Computed values

RhNbTe$_{5}$ (Cmcm) by r2SCAN+rVV10 => mean interband ε2 from 800 to 2500 nm 20
Ba2ZnGa3Al4 (P-4m2) by r²SCAN => elastic constant (C11) 95.4 GPa, elastic constant (C12) 27.1 GPa, elastic constant (C13) 39.8 GPa, elastic constant (C33) 94.9 GPa, elastic constant (C44) 37.4 GPa, elastic constant (C66) 40.1 GPa
Na3Cr3SiSe8 (R-3m) by HSE => calculated band gap 1.27 eV
Ba2Mg(OH)6 (P21/c) by r²SCAN => electron mass (at 6° from the normal to the ab plane) 0.48 m_e, electron mass (across that direction) 0.44 m_e
NiTi$_{3}$N (Cmcm) by r²SCAN (remark: metallic, and in good metals electrons carry most of the heat) => bulk over shear modulus 1.87, longitudinal sound speed 7.63 km/s, transverse sound speed 4.26 km/s, mean sound speed 4.74 km/s, Debye temperature 606 K, minimum lattice thermal conductivity 1.7 W/(m K)
ZnAu$_{8}$Ge$_{2}$ (C2/m) by r²SCAN => resistivity times mean free path along worst axis 16.2 ×10⁻¹⁶ Ω m²
ZnCd$_{3}$O$_{4}$ (P$\bar{4}$3m) by r²SCAN => elastic constant (C11) 129 GPa, elastic constant (C12) 111 GPa, elastic constant (C44) 34.0 GPa
CrAl$_{2}$S$_{4}$ (P$\bar{1}$) by r²SCAN => quadrupole coupling size (Cr) 12.0 MHz, highest NQR line (Cr) 6.04 MHz
Bi$_{2}$Pt$_{2}$Pd (R$\bar{3}$m) by r²SCAN => field gradient Vzz (Pd) -8.00 ×10²¹ V/m², field gradient's asymmetry (Pd) 0.00, quadrupole coupling size (Pd) 128 MHz, highest NQR line (Pd) 38.3 MHz, field gradient Vzz (Bi) 14.7 ×10²¹ V/m², field gradient's asymmetry (Bi) 0.00
Zn$_{5}$Ag$_{4}$Hf (P4/mmm) by r²SCAN => shear modulus 35.8 GPa, Young's modulus 96.9 GPa, Poisson ratio 0.35, density 9.75 g/cm³, hydrostatic bulk modulus 109 GPa, universal anisotropy index 3.2
SrGe$_{2}$As$_{2}$ (P4$_{2}$mc) by r2SCAN+rVV10 shifted to the HSE06 gap => calculated onset above band gap 0.99 eV, onset of direct absorption at 10 per μm 1.98 eV, direct absorption at 589 nm 18 per μm, efficiency of an ideal solar cell 0.5 μm thick by direct absorption 7.0 %
CdBaAsF (P4/nmm) by r²SCAN => hole mass (in the ab plane) 0.37 m_e